Simulation summary

compound; symmetry; case; functional; remark; result
W (110), bare; -; "reaction toluidine → C7H8N* + H* (by C-H scission; toluidine = p-toluidine), surface cell area 1.13 nm², p = 10 Pa"; transition-state theory on r2SCAN+rVV10; this method missed its lab check on sticking probabilities; "log10(net TOF / s⁻¹) at 150 °C, without competing reactions 4.4; log10(net TOF / s⁻¹) at 250 °C, without competing reactions 4.3; log10(net TOF / s⁻¹) at 350 °C, without competing reactions 4.3; log10(net TOF / s⁻¹) at 450 °C, without competing reactions 4.3"
the Sc adatom on Al-terminated L12 Al3Sc(210); -; ideal cut, lowest-energy termination; RPBE; "not checked against measurements; uses lower magnetic states in which it wasn't relaxed; this ideal face wouldn't be stable in equilibrium"; E_f^eff at 300 °C (relative to stoichiometric bulk) -0.05 eV
BaAg2Sn2; I4/mmm; r2SCAN structure; LAK + Boltzmann transport with a constant mean free path; the same calculation in r2SCAN missed its lab check; "apparent carrier density 1/(e·abs(⟨R_H⟩)) at 295 K 12.8 ×10²² cm⁻³; 295 K Hall mobility per nm of MFP 0.293 cm²/(V s)"
the aqueous cleavage of the B-O bond of B(OH)2-OSi(OH)3 (a cluster model of borosilicate glass) by water (helped by ethylenediamine); -; 3 further explicit waters, etchant at 1 mol/L, associative path; PBE0-D3(BJ)/SMD//B3LYP-D4; "this method missed its lab check; the change with temperature is unreliable"; decadic logarithm of the Eyring–Polanyi rate per bond in s⁻¹ at 80 °C with etchant at 1 mol dm⁻³ 6.2
cleavage of CH3 from Si(CH3)3(OC(CH3)(CHC(CH3)(O))) to form Si(CH3)2(OC(CH3)(CHC(CH3)(O))) on Ru(0001) (reactant and both products adsorbed); -; -; harmonic transition-state theory on r2SCAN+rVV10//rev-vdW-DF2; the same calculation in rev-vdW-DF2 missed its lab check on barriers; "log10 k_fwd (s⁻¹) at 200 °C 2.7; log10 k_fwd (s⁻¹) at 300 °C 4.3; log10 k_fwd (s⁻¹) at 400 °C 5.4; lg(k_rev/s⁻¹) at 300 °C, site-normalised, unit coverages -2.7; log10 of the reactive sticking coefficient at 300 °C 0.0"
bare monoclinic HfO2(-111); -; "surface Hf atom (bonded to 6 O, and to C of the adsorbate; 0.9 Å below the adsorbate-free surface's top heavy atom) beside intact adsorbed AlMe2Cl, coverage 0.76 per nm²"; HSE06 ΔSCF on r2SCAN+rVV10 geometries; "its lab check passed, but had no case like this; less sure for a transition metal in a compound"; E_B(Hf 4f7/2) − E_B(substrate Hf 4f7/2) 0.23 eV
Ir35Si65 (amorphous); -; quenched from the melt; PBEsol; a learned potential made the glass; DOS at the Fermi level 0.25 states/(eV atom)
InCp adsorbed on fluorinated bixbyite In2O3(111), with 10.1 F per nm²; -; undissociated, 0.56 molecules/nm²; RPBE-D3//r2SCAN+rVV10; "not checked against measurements; one of several forms of this termination; a bond of the surface opens"; E_slab+ads − E_slab − E_ads,free -1.12 eV
cubic MgAg2In; Fm-3m, #225; orientation-averaged, single crystal, diffuse surface scattering (p = 0); r2SCAN + a Boltzmann size-effect model; "not checked against measurements; its bulk resistivity comes from a calculation that missed its lab check; the lattice has imaginary phonons at 295 K in one or more functionals"; "ρ(295 K) of a square wire, w = h = 5 nm 29.8 μΩ·cm; ρ(295 K) of a square wire, w = h = 10 nm 18.0 μΩ·cm; ρ(295 K) of a square wire, w = h = 20 nm 12.0 μΩ·cm; ρ(295 K) of a square wire, w = h = 50 nm 8.31 μΩ·cm"
ZnO; -; Zn-site vacancy, charge +1, spin 3/2, about C3v symmetry, nucleus: Zn with 4 O at 1.94 to 2.01 Å, 2.01 Å from the atom with the most spin, mean of 3 alike; PBEsol on HSE06 geometries; -; "C_Q(⁶⁷Zn) 10.2 MHz; spin-up minus spin-down electron count in the atom's Voronoi cell 0.023 electrons"
[Fe(NH3)3(H2O)3]²⁺(aq) + NH3(aq) ⇌ [Fe(NH3)4(H2O)2]²⁺(aq) + H2O; -; -; ωB97M-V/SMD//B3LYP-D4 with no outer waters; "this method missed its lab check; the method's mean absolute error on like measurements is 8.1 log units; a species may have a lower form"; "log10 K_assoc at T = 25 °C 2.9; standard Gibbs free energy of reaction at 25 °C -16.8 kJ/mol"
aqueous conversion of [Co(C3H5O3)(H2O)5]⁺ (octahedral, quartet, ligand bound by 1 carboxyl O, protonated at alcohol O) to [Co(C3H5O3)(H2O)4]⁺ (octahedral, quartet, ligand bound by 1 alcohol OH and 1 carboxyl O, protonated at coordinated alcohol O); -; "balanced by liquid water; ligand, in any protonation state: L-lactate"; PBE0-D3(BJ)/SMD//B3LYP-D4 with no outer waters; not checked against measurements; change in standard Gibbs free energy at 25 °C -1.5 kJ/mol
cubic CoSi2; Fm-3m, #225; Sn diffusion via vacancies, substituting for Si, as a complex with a vacant Si site; RPBE on r2SCAN geometries; "the same calculation in r2SCAN missed its lab check; a structure wasn't relaxed in its final electronic state"; E_a for diffusion at constant c_v 1.09 eV
I-covered Pt(111) at a coverage of 5.0 I atoms/nm², starting from the clean surface; -; removal of one surface atom as PtI2(g), periodic surface cell, 0.80 nm² in area; rev-vdW-DF2//r2SCAN+rVV10; "not checked against measurements; an upper bound"; lowest-energy removal cost among the sites examined, any ligands taken off the surface 5.74 eV
amorphous InGaZnO4 (a-InGaZnO4); -; O atom (bonded to 2 In and 1 Ga at 1.87 to 2.24 Å), non-defective cell, melt-quench realization 3; r2SCAN with semicore states; "such values missed their lab check; a learned potential made the glass"; ¹⁷O quadrupole coupling C_Q (eQV_zz/h) 5.89 MHz
lone Mo atom on free-standing graphene with a N–O alternately co-doped double vacancy (4 rim atoms substituted); -; -; RPBE on r2SCAN+rVV10 geometries; the same calculation in r2SCAN+rVV10 missed its lab check; "relative energy of the permeation transition state (reference: isolated atom) -1.47 eV; energy at the through-sheet saddle point with respect to an adatom on the defect-free sheet -1.64 eV"
a-SiO2 with a surface OH coverage of 4.1 per nm²; -; "reaction O-H* + MoOCl4 → O-MoOCl3* + HCl at a full inhibitor layer of trimethoxy(propyl)silane (bound by Si(nPr)(OMe)3 + H* → SiC5H13O2* + CH4O; 2.8 per nm²), surface cell area 1.45 nm², p = 10 Pa"; transition-state theory on HSE06-D3(BJ)//r2SCAN+rVV10; "not checked against measurements; one patch of a glass that a learned potential made; the slab has a lower form; with estimated vibrations"; "log10(net TOF / s⁻¹) at 250 °C, without competing reactions -25.3; log10(net TOF / s⁻¹) at 400 °C, without competing reactions -19.9; log10(net TOF / s⁻¹) at 550 °C, without competing reactions -16.4"
tetragonal BaPtGe3; I4mm, #107; at the r2SCAN equilibrium geometry; r2SCAN + spin-orbit coupling; -; "(ρ₀λ)_a, constant mean free path 17.6 ×10⁻¹⁶ Ω m²; (ρ₀λ)_c, constant mean free path 22.1 ×10⁻¹⁶ Ω m²; ρ_0λ from the directionally averaged conductivity in the constant-mean-free-path approximation 18.9 ×10⁻¹⁶ Ω m²"
the gas-phase dissociative ionization e⁻ + BMe2(SMe) → BMe(SMe)⁺ + CH3 + 2 e⁻; -; -; PBE0-D3(BJ)//ωB97X-D3(BJ); not checked against measurements; thermochemical threshold at 0 K 10.64 eV
gas-phase ion-pair formation e⁻ + P(iPr)Cl2 → P(iPr)Cl⁺ + Cl⁻ + e⁻; -; -; CCSD(T)//ωB97X-D3(BJ); not checked against measurements; thermochemical threshold at 0 K 7.87 eV
bare TiN(100); -; "bis(ethylcyclopentadienyl)ruthenium adsorbed on a full inhibitor layer of 3-hexyne (bound by hexyne → C6H9* + ½ H2; 2.8 per nm²), 1.78 nm² cell, gas at 10 Pa"; transition-state theory on rev-vdW-DF2//r2SCAN+rVV10; "not checked against measurements; its electronic state is in doubt; with estimated vibrations"; log₁₀ of the equilibrium fractional surface coverage of the undissociated molecule at 250 °C, reactions excluded -8.9
gas-phase reaction RhCp(C2H4)2 + H2 → RhH(C2H4)2 + CpH; -; -; transition-state theory on CCSD(T)//PBE0-D3(BJ); "not checked against measurements; the saddle lies below the separated products; oxidative addition wasn't searched"; "base-10 logarithm of the per-molecule reaction rate in s⁻¹ at 200 °C and p(co-reactant) = 100 Pa -15.7; base-10 logarithm of the per-molecule reaction rate in s⁻¹ at 300 °C and p(co-reactant) = 100 Pa -12.3; base-10 logarithm of the per-molecule reaction rate in s⁻¹ at 400 °C and p(co-reactant) = 100 Pa -9.9"
reaction H2* + F* → HF* + H* on Mo(110) precovered with 8.0 O per nm²; -; slab area 1.12 × 10⁻¹⁴ cm² per cell; harmonic transition-state theory on optB88-vdW//rev-vdW-DF2; the same calculation in rev-vdW-DF2 missed its lab check on clean surfaces' barriers; "200 °C forward rate constant per site at unit coverages, log10(k/s⁻¹) 0.4; 300 °C forward rate constant per site at unit coverages, log10(k/s⁻¹) 2.1; 400 °C forward rate constant per site at unit coverages, log10(k/s⁻¹) 3.3; lg(k_rev/s⁻¹) at 300 °C, site-normalised, unit coverages 9.4"
an O vacancy with added F near the interface of amorphous Al2O3 on amorphous InGaZn4O7; -; 0.1 Å into the amorphous Al2O3 from interface 1; HSE06; one site in one model; "net spin polarization N↑ − N↓ in charge state +1 0.00 Bohr magnetons; F–Al bond length, the shortest bond of the F atom, in charge state +1 1.854 Å; IAO partial charge on F (charge state +1) -0.58 e"
gaseous BH(OH)2; -; name: dihydroxyborane; ωB97M-V//ωB97X-D3(BJ); -; "proportion of O 2p character in the vertically ionised molecular orbital 96 %; root-mean-square radius of the orbital emptied on vertical ionisation 1.4 Å"
CH3CCH2* → CH2CCH2* + H* on Al/Ir-terminated IrAl(110); -; -; r2SCAN+rVV10//rev-vdW-DF2; the same calculation in rev-vdW-DF2 missed its lab check; forward activation barrier from the adsorbed reactant 0.69 eV
oxygen vacancy in amorphous indium–gallium–zinc oxide (In:Ga:Zn atomic ratio 10:1:1); -; sample #1 (177 atoms), Fermi level at the CBM, relative to ½O2; r²SCAN; "a learned potential made the glass; not checked against measurements"; formation energy of the most stable site plus percolation barrier for migration, charge +2 2.59 eV
β-Si3N4 (0001) with surface densities of 6.0 nm⁻² for NH2 and 6.0 nm⁻² for NH; -; "C atom (bonded to 3 H and In; one of 3 alike) of intact adsorbed InMe3, adsorbate coverage of 0.67 per nm²"; r2SCAN ΔSCF on r2SCAN+rVV10 geometries; its lab check passed, but had no case like this; binding energy E_b of the carbon 1s level with respect to the vacuum level of the surface without adsorbates (calibrated to one measured line) 287.17 eV
cubic AlP; F-43m, #216; Al-site Sn at the (111) ISF, q = +1, with respect to the same defect in the bulk on the polar fault's low-energy side; PBEsol on rescaled r2SCAN geometries (VASP); "not checked against measurements; uncertain by about 0.005 eV from the potential step across the fault"; "site energy at 0.4 Å from the fault center toward the cation face (hexagonal stacking) 0.042 eV; relative defect energy ΔE at a hexagonal (h) site 2.8 Å from the fault mid-plane towards the anion-polar face 0.053 eV; segregation energy in a cubic-stacked layer 3.6 Å from the fault centre towards the cation face 0.023 eV"
the reactant complex of the gas-phase protolysis Al(C2H5)3 + HCOOH → Al(C2H5)2(HCOO) + C2H6; -; singlet; ωB97M-V//ωB97X-D3(BJ); not checked against measurements; enthalpy relative to the separated reactants at 298 K -82.6 kJ/mol
dissociative attachment process e + GaClI → Cl⁻ + GaI in the gas phase; -; -; CCSD(T)//ωB97X-D3(BJ); not checked against measurements; thermochemical threshold at 0 K -1.39 eV
H diffusion along the coincidence interface of Rh(111) with Al-terminated α-Al2O3(0001); -; matched at 3:1 surface cells, rotated by 30°, Al2O3 strained by -2.2% and -2.2%; RPBE; "the same calculation in r2SCAN missed its lab check; an idealized interface; the cell's two interfaces act on each other across the thin layer"; "substitutional H energy relative to the most stable H site there 0.49 eV; ΔE(H_i) relative to the most stable H state there 0.00 eV"